formula & symmetry & system & method & result \\
\hline
ScNi$_2$Si$_2$ & I4/mmm & - & r²SCAN & theoretical density 5.29 g/cc; E$_{compound}$ − E$_{competing}$ phases -47 meV atom⁻¹; cohesive energy 5.34 eV atom⁻¹; Fermi-level density of states 0.68 per eV per atom \\
Eu(NH$_2$)$_2$ & I4$_1$/amd & - & r2SCAN+U, with Eu²⁺ and U = 5 eV & r2SCAN+U energy of the lowest unoccupied 4f state 11.9 eV; highest filled 4f level in r2SCAN+U 1.5 eV \\
Co2Ni3Be & P4/mmm & j: 0.78, double counting: fixed, kelvin: 600 & PBEsol+DMFT at 600 K with J = 0.78 eV and a fixed double counting, paramagnetic & energy gap from paramagnetic DMFT 0.0 eV; mass enhancement m*/m from DFT+DMFT 2.2; DMFT electronic specific heat coefficient per formula unit 84.8 mJ/(mol K²); largest long-lived local moment of the paramagnet along a single axis from dynamical mean-field theory 1.0 μ_B; max. local √⟨m_z²⟩ (DMFT) 1.65 μ_B \\
LiSiON & Pna21 & - & HSE06 & calculated E$_g$ 6.03 eV \\